Calculated properties

3C-SiC [F-43m], point defect Fe<sub>Si</sub>, 3C polytype, charge +1, spin 1/2, about D2d symmetry, nucleus: Si with 4 C at 1.88 to 1.89 Å, 5.34 Å from the atom with the most spin, mean of 4 alike by PBEsol on HSE06 geometries (remark: the ground state is unsure; may be spin-contaminated; not a gapped ground state in this method; the isotropic part lacks core polarization) → isotropic hyperfine constant a(²⁹Si) -0.47 MHz, silicon-29 dipolar hyperfine coupling constant (A∥ − A<sub>iso</sub>)/2 -0.10 MHz